Calculated properties

Co1 Cu1 Mg1 O3 [P3m1] | r2SCAN+U | magnetic moment: 0.0 μ_B/atom
Ag1 Nb1 O4 Sr1 [Cc] | DFT (r2SCAN) | magnetic moment: 0.0 μ_B/atom
Cr2 Cu3 F17 [P2/c] | r2SCAN+U+rVV10 | magnetic moment: 0.0 μ_B/atom
Cu1 O4 Ru1 [Cmcm] | r2SCAN+rVV10 | magnetic moment: 0.0 μ_B/atom
Fe1 Ge1 Mo1 [F-43m] | r2SCAN+rVV10 | magnetic moment: 0.0 μ_B/atom
Co4 Ge2 Mn1 Ti1 [Amm2] | DFT (r2SCAN) | magnetic moment: 0.9 μ_B/atom; vs experiment: Co2Mn0.5Ti0.5Ge (alloy, Fm-3m): saturation moment per atom = 0.85 μB (low temperature compared to Tc, SQUID magnetometry)
F1 Sb2 W1 [C2/m] | r2SCAN+rVV10 | magnetic moment: 0.0 μ_B/atom
Ga1 Hf1 O6 Sb1 [P2_12_12] | r2SCAN+rVV10 | magnetic moment: 0.0 μ_B/atom
Mn2Ti3N5 [P4/mmm] | DFT (r2SCAN) | magnetic moment: 0.0 μ_B/atom
Bi4 Li2 Se7 [R-3m] | r2SCAN+D4 | magnetic moment: 0.0 μ_B/atom
Fe4 Ni1 Pd3 [I4/mmm] | DFT (r2SCAN) | magnetic moment: 1.8 μ_B/atom
Co1 Fe3 Ir2 [Cmmm] | DFT (r2SCAN) | magnetic moment: 2.1 μ_B/atom
C3 Sb4 [P-43m] | r2SCAN+rVV10 | magnetic moment: 0.0 μ_B/atom
Al3 Co4 Fe2 Nb3 [P-3m1] | DFT-PBEsol | magnetic moment: 0.3 μ_B/atom
MgBe2AlP3 [P63] | DFT (r2SCAN) | magnetic moment: 0.0 μ_B/atom
Al1 N3 Ti2 [Cmcm] | DFT (r2SCAN) | magnetic moment: 0.0 μ_B/atom